First-principles data

ZrLu₂O₅ (space group Cmcm, #63), substitutional Cl impurity at the O site, 8f (0, 0.05, 0.62) by r2SCAN with HSE06 band edges -> unpaired electron number in the q = +1 state 0.00, unpaired electron number in the q = 0 state 1, unpaired electron number in the q = -1 state 0.00
stannite-type HgCu₂SiTe₄, Cu-on-Si antisite by r2SCAN+rVV10 with HSE06 band edges (remark: further charges may be stable) -> unpaired electron number in the q = -1 state 2, unpaired electron number in the q = -2 state 1
InBa₂O₃F (space group P4/nmm, #129), Ba vacancy, 2c position, (x, y, z) = (0.25, 0.25, 0.38) by r2SCAN with HSE06 band edges (remark: further charges may be stable) -> unpaired electron number in the q = -1 state 1, unpaired electron number in the q = -2 state 0.00
SnPt₂S₆ (space group C2/m, #12), substitutional Cr impurity at the Sn site by r2SCAN+rVV10 with HSE06 band edges (remark: further charges may be stable) -> unpaired electron number in the q = -1 state 3